{"formula": "rhombohedral LuHBr", "sg": "R-3m", "xc": "HSE06+D3(BJ)", "calculated band gap [eV]": 0.00}
{"formula": "orthorhombic TaMoSi", "sg": "Cmcm", "xc": "BLYP", "calculated band gap [eV]": 0.00}
{"formula": "tetragonal Al3AsSb2", "sg": "I-4m2", "case": "-3.6% biaxial strain in the (001) plane", "xc": "LDA", "calculated band gap [eV]": 0.80}
{"formula": "trigonal Sc2HfIr2", "sg": "P-3m1", "case": "+0.75% uniaxial strain along [11-20]", "xc": "rev-vdW-DF2", "calculated band gap [eV]": 0.00}
{"formula": "tetragonal SrZnSi2N4", "sg": "I-4", "case": "on the lattice of CaZnSi2N4", "xc": "GW (G0W0 from HSE06)", "calculated band gap [eV]": 4.04}
{"formula": "rhombohedral Cd4ZnS4Se", "sg": "R3m", "case": "+3.6% biaxial strain in the (0001) plane", "xc": "HISS+SOC", "calculated band gap [eV]": 2.27}
{"formula": "orthorhombic Cs2AgSb", "sg": "Cmcm", "xc": "HSE", "calculated band gap [eV]": 1.75}
{"formula": "Mg2ZnIn", "sg": "Cmmm", "case": "on the lattice of Mg2AuIn", "xc": "HSE", "calculated band gap [eV]": 0.00}